α-quartz silica, P-N pair (P$_\text{Si}$–N$_\text{O}$), charge -1, spin 1/2, about C1 symmetry, nucleus: O with 1 Si at 1.60 Å and 1 P at 1.71 Å, 1.71 Å from the atom with the most spin by HSE (remark: this charge is never the stable one) → site-projected net spin of p character (PAW sphere) 0.132 electrons
beta-Si3N4 (space group P63/m), Fe on Si's site, charge -1, spin 5/2, about Cs symmetry, nucleus: N with 2 Si at 1.68 Å and 1 Fe at 1.89 Å, 1.89 Å from the atom with the most spin, mean of 2 alike by HSE → site-projected net spin of p character (PAW sphere) 0.091 electrons
ferroelectric orthorhombic hafnium oxide, H-H pair (H$_\text{i}$–H$_\text{i}$), charge +1, spin 1/2, about C1 symmetry, nucleus: O with 4 Hf at 2.12 to 2.21 Å, 2.55 Å from the atom with the most spin by HSE (remark: this charge is never the stable one; the electron may be partly the host's own) → site-projected net spin of p character (PAW sphere) 0.015 electrons